- anatase TiO2 with 2 Ca for Ti and 2 O vacancies in 8 formula units, lowest arrangement found, stress-free: DFT-LDA (remark: the same calculation in r2SCAN+rVV10 missed its lab check; the rutile cell is probably only metastable; the rutile cell is partly reconstructed; the anatase cell is probably only metastable; the anatase cell is partly reconstructed; these methods wrongly put other TiO2 phases below rutile) total-energy difference (this phase minus rutile) -139.2 meV per formula unit
- α-PbO₂-type (TiO₂)_8 cell with Sc occupying 1 and Sb occupying 1 of the Ti positions, minimum-energy configuration among those examined, at zero applied stress: DFT-LDA (remark: the same calculation in r2SCAN+rVV10 missed its lab check; these methods wrongly put other TiO2 phases below rutile; the α-PbO2-type cell's phonons weren't tested) total-energy difference (this phase minus rutile) -25.3 meV per formula unit